Ba5MgGa2 [I4/mcm, no. 140] | r2SCAN | formation energy -0.25 eV per atom